First-principles data

MnC18N5H16O4 in P-1, +1.5% uniaxial strain along [001] | hybrid DFT (HSE06) | largest spin moment on one atom: 3.433 μB
Co2Ga3 in No. 116, same cell size and shape as Co2Sn3 | DFT-PBEsol (remark: doubtful) | spin polarisation near the Fermi level: -22.74 % | largest spin moment on one atom: 0.298 μB
CoAu2Al2 in No. 139, same cell size and shape as CoCu2Al2 | v2-sregTM | magnetic moment: 0.3 μB/atom
CdSnO2 in No. 25, at 8 gigapascals | r2SCAN+D3(BJ) (remark: doubtful) | hole mass (harmonic mean over directions): 0.397 m_e
K2PbAs2 in No. 72 | DFT-PBEsol (remark: doubtful) | hole mass (harmonic mean over directions): 1.405 m_e
Lu2CuO4 in No. 139 | SevenNet-l3i5 (machine-learned potential) (remark: without LO-TO splitting) | highest zone-center phonon: 629 cm-1
tristrontium tungstate in No. 12 | WC (remark: doubtful: it includes the strain energy of another functional's geometry) | formation energy: -2.8 eV/atom
Cr3In in Pm-3n | PBEsol+DMFT | largest lasting moment of a d shell in the paramagnet: 0.397 μB | largest instantaneous moment of a d shell: 2.150 μB | mass enhancement of the quasiparticles: 1.491
Pb4Sn2S3Se3 in No. 8 | r2SCANh+SOC (remark: doubtful) | theoretical smallest direct gap: 0.624 eV
Ga6P3AsSb2 in P3m1 | PET-MAD-S 1.6 (machine-learned potential) | lowest optical phonon at the zone centre (negative if imaginary): 37.39 cm⁻¹
Pt2CuAl4 in No. 166 | SevenNet-0 (machine-learned potential) | elastic constant C44: 16.68 GPa | Poisson's ratio (Hill average): 0.433 | longitudinal speed of sound in a polycrystal: 4.349 km/s | transverse speed of sound in a polycrystal: 1.496 km/s | elastic Debye temperature: 203.6 K
Si3GeC6 in Cm | DFT (r2SCAN) | median energy of the optical transitions: 7.402 eV
Cu2ZnZrSe4 in Aem2 | PET-OMat-S (machine-learned potential) | bulk modulus: 53 GPa
SrPd3Au2 in P6/mmm | hybrid DFT (HSE06) | density of states within about 0.2 eV of the Fermi level: 0.307 states/eV per atom
GeSb4STe6 in No. 164 | r2SCAN+rVV10 (remark: doubtful: the gap is so narrow that the bands may be inverted) | hole mass (harmonic mean over directions): 0.091 m_e
LiSr2AgP2 in No. 187 | DFT-PBEsol | lowest optical phonon at the zone centre (negative if imaginary): 92.03 cm⁻¹